First-principles data

HSE06 run on Nb2Ca2O7 (Fd-3m, #227), Cr_Nb center, 1 in 8 (remark: doubtful: the run may have ended in a false, metastable or unconverged electronic or spin state) finished: calculated largest eigenvalue gap in the neighborhood of the Fermi level = 1.354 eV, calculated highest occupied to lowest unoccupied eigenvalue gap = 0.000 eV, largest local magnetic moment (spin contribution) = 1.789 μB [measured: undoped Nb2Ca2O7 (phase not stated): band gap 4.3 eV (powder)]
B3LYP run on Hg2Cd2SeTe3 (Amm2, #38), neutral Te_Cd center (next to 2 Se and 2 Te), 32-atom cell finished: calculated largest eigenvalue gap in the neighborhood of the Fermi level = 0.996 eV, calculated highest occupied to lowest unoccupied eigenvalue gap = 0.996 eV, total magnetization of the cell = 1.998 μB, largest local magnetic moment (spin contribution) = 0.831 μB
HSE06 run on Cu3Gd3Sb4 (I-43d, #220), neutral Va_Cu center, 40-atom cell (remark: doubtful) finished: calculated largest eigenvalue gap in the neighborhood of the Fermi level = 0.419 eV
r²SCAN+rVV10 run on MnK4Cl6 (Im-3m, #229), I_Cl center, 1 in 18 (remark: doubtful: this method may have relaxed the cell to another structure than the given one) finished: calculated largest eigenvalue gap in the neighborhood of the Fermi level = 2.853 eV, calculated highest occupied to lowest unoccupied eigenvalue gap = 2.853 eV
HSE06 run on Cu2RbCs3P2 (Pm, #6), neutral Cu_P center (10-fold site), 32-atom cell finished: calculated largest eigenvalue gap in the neighborhood of the Fermi level = 0.733 eV, calculated highest occupied to lowest unoccupied eigenvalue gap = 0.733 eV
HSE06 run on Bi4Ag8Sb4TeSe15 (Pm, #6) finished: calculated largest eigenvalue gap in the neighborhood of the Fermi level = 0.626 eV, calculated highest occupied to lowest unoccupied eigenvalue gap = 0.626 eV
HSE06 run on Sn5Mg3O8 (P4mm, #99) finished: calculated largest eigenvalue gap in the neighborhood of the Fermi level = 1.736 eV, calculated highest occupied to lowest unoccupied eigenvalue gap = 1.736 eV
M06-2X run on HgCd2Mg3Te6 (Cm, #8), neutral Va_Te center (site 3 of 6), 36-atom cell finished: calculated largest eigenvalue gap in the neighborhood of the Fermi level = 3.912 eV, calculated highest occupied to lowest unoccupied eigenvalue gap = 3.912 eV
r2SCAN run on monoclinic WO3 (P2_1/c, #14), Re_W center (site 1 of 2), 1 in 8 (remark: doubtful) finished: calculated largest eigenvalue gap in the neighborhood of the Fermi level = 0.667 eV [measured: WO3 (P21/c): band gap 2.8 eV (n-type)]
HSE06 run on Mg2Zn5Te7 (Imm2), neutral Zn vacancy (site 2 of 3), 28-atom cell (remark: doubtful: the moment doesn't fit the electron count, so bands are partly filled on this k-mesh) finished: calculated largest eigenvalue gap in the neighborhood of the Fermi level = 1.789 eV, calculated highest occupied to lowest unoccupied eigenvalue gap = 0.000 eV, total magnetization of the cell = 1.751 μB, largest local magnetic moment (spin contribution) = 0.379 μB
r²SCANh run on Pb7S2Te5 (P-1) finished: calculated largest eigenvalue gap in the neighborhood of the Fermi level = 1.248 eV, calculated highest occupied to lowest unoccupied eigenvalue gap = 1.248 eV
r2SCAN run on La2FeAlO6 (R-3), neutral O vacancy, 40-atom cell (remark: not the ground state) finished: calculated largest eigenvalue gap in the neighborhood of the Fermi level = 0.754 eV, calculated highest occupied to lowest unoccupied eigenvalue gap = 0.000 eV
HSE06 run on rhombohedral GaLaO3, Sn_Ga center, 1 in 8 finished: calculated largest eigenvalue gap in the neighborhood of the Fermi level = 4.620 eV, calculated highest occupied to lowest unoccupied eigenvalue gap = 0.000 eV [measured: undoped GaLaO3 (orthorhombic perovskite, Pnma): band gap 4.4 eV]
HSE06 run on ZnAg2Cl4 (I-4, #82), Se_Cl center, 12.5% Se (remark: doubtful: the cells may differ in a second way, such as a distortion that only some of them made, so their differences needn't come from the stated change) finished: calculated largest eigenvalue gap in the neighborhood of the Fermi level = 1.630 eV, calculated highest occupied to lowest unoccupied eigenvalue gap = 1.384 eV, largest local magnetic moment (spin contribution) = 0.530 μB
DD-PBE0 run on AlAgSe2 (R-3m, #166) finished: calculated largest eigenvalue gap in the neighborhood of the Fermi level = 1.633 eV, calculated highest occupied to lowest unoccupied eigenvalue gap = 1.633 eV [measured: AlAgSe2 (chalcopyrite, I-42d): band gap 2.55 eV]
mTASK run on ZnHgTe2 (P1, #1) finished: calculated largest eigenvalue gap in the neighborhood of the Fermi level = 0.874 eV, calculated highest occupied to lowest unoccupied eigenvalue gap = 0.874 eV